Computed values

1. ZnS(001) with a Mg overlayer: r2SCAN with HSE06 band edges (remark: this method failed a lab check: a barrier's change between two contacts on one III–V crystal; this method failed a lab check: a barrier's change between two nitrides or other such compounds on Si or Ge) electron barrier 1.16 eV, hole barrier 2.20 eV [experiment: Mg on ZnS: Schottky barrier for electrons = 0.82 eV (300 K, vacuum cleaved, photoresponse)]
2. Pt(100) on top of NdSF(001): r2SCAN+rVV10 with HSE06 band edges (remark: this method failed a lab check: a barrier's change between two metals on one substrate; 4f levels left out) electron barrier -0.0284 eV, hole barrier 2.08 eV
3. interface between Rh(111) and anatase-type TiO2(001): r2SCAN+rVV10 with HSE06 band edges electron barrier 0.607 eV [experiment: Rh on TiO2 (rutile): Schottky barrier for electrons = 0 eV (n-type, in hydrogen atmosphere)]
4. tetragonal MoO2(100) on top of MgV2O6(001): r2SCAN+rVV10 with HSE06 band edges (remark: this method failed a lab check: a barrier's change between two metals on one substrate) electron barrier 2.45 eV, hole barrier 1.53 eV